We ran SevenNet-0 (machine-learned potential) on the (100) surface of strontium copper osmium oxide Sr2CuOsO6 (I4/m, tetragonal) (film 5.3 angstroms in thickness) and found that its surface energy γ is 0.49 J/m^2.
We ran r2SCAN on the platinum telluride Pt2Te (P63/mmc, hexagonal) and found that its V/N is 19.6 A^3/atom.
When a Pb-on-Sr substitution (Pb_Sr) in strontium gold bismuth oxide Sr2AuBiO6 (C2/m, monoclinic) (on 1 of 10 sublattice sites) is calculated with LC-ωPBE, the computed largest eigenvalue gap in the neighborhood of the Fermi level is 7.769 eV and the computed E_LUMO − E_HOMO is 7.769 eV.
We ran PBEsol on the (001) surface of Au3Ag6In2 (C2/m) (10.1 Å film) and found that its surface energy γ is 1.07 J/m^2.
When Pb8Se3S5 (P2/m, monoclinic) is calculated with WC (remark: doubtful: the gap is so narrow that the bands may be inverted), the direction-averaged hole mass m_h (harmonic mean) is 0.116 m_0.
We ran SevenNet-l3i5 (machine-learned potential) on a neutral Ni-on-Cu antisite (Ni_Cu) in Mg2NiCu3 intermetallic (R-3m, rhombohedral) (24-atom host supercell, chemical potentials taken from the elemental phases) and found that its defect formation energy is -0.17 eV.
We ran LDA on Pd3Au3InSb (Pm) (remark: doubtful: it includes the strain energy of another functional's geometry) and found that its ΔH_mix relative to Pd6InSb (P-6m2) and Au6InSb (P-6m2) is -24.63 meV/atom.
We ran r2SCAN on MgSc2Au (P4/mmm) and found that its unit-cell parameter a is 4.767 angstrom and its c is 3.581 angstrom.
We ran HSE06 on a neutral Ti vacancy (next to 6 Rh and 8 Ti) in Ti2Rh (Cmcm) (36-atom cell) and found that its electronic density of states near the Fermi level (within about 0.4 eV) is 0.585 states/eV per atom.
When the barium gold oxide Ba2AuO4 (I4/mmm, tetragonal) is calculated with r2SCAN, the V/N is 16.4 A^3/atom.
When the (100) surface of manganese gold oxide MnAuO3 (P21/m, monoclinic) (film 4.4 angstroms in thickness) is calculated with PBEsol (remark: not the ground state), the surface energy γ is 0.50 J/m^2.
When a P-on-As substitution (P_As) (site 1 of 3) in barium gold copper arsenide Ba2AuCu3As4 (C222, orthorhombic) (on 1 of 12 sublattice sites) is calculated with HSE06, the ΔE_sub is 0.26 eV.
When Al3Co3Ru3Zr2Hf (Imm2, orthorhombic) is calculated with PET-OMat-S (machine-learned potential), the G_H is 89.26 GPa, the Young's modulus (Voigt–Reuss–Hill average) is 229.9 GPa, the highest Gamma-point phonon wavenumber of the calculated cell is 316.3 1/cm, the ΔH_mix relative to HfRuCoAl (F-43m) and ZrRuCoAl (F-43m) is 0.185 meV/atom, the Poisson's ratio (Hill) is 0.288 and the aggregate compressional wave velocity V_P is 5.867 km s⁻¹.
When CsRbAg6Te2S2 (Cm) is calculated with LAK, the computed band gap E_g is 2.10 eV.
We ran LDA on a RbCO2(010) slab (Pbam, orthorhombic) (film 5.6 angstroms in thickness) (remark: doubtful: it includes the strain energy of another functional's geometry) and found that its surface energy γ is 1.52 J/m^2.
When W4Mo4Cr (Fmmm) is calculated with MACE-MPA-0 (machine-learned potential), the E_f is 0.03 eV per atom.